formula  symmetry  system  method  remark  d_min(Si–Te), q = +4 [Å]
cubic CdMg3Te4  P-43m  Si(i) defect, chemically ordered alloy  DD-RSH-CAM  the guest may have taken a host atom's site  2.52